formula & space group & case & method & result \\
\hline
W4BO & I-4m2 & (100) surface, 6.5 Å film & LDA & workfunction 4.81 eV \\
AlTaO4 & C2/m & (100) surface, 5.8 Å film & PBE & EA 3.24 eV \\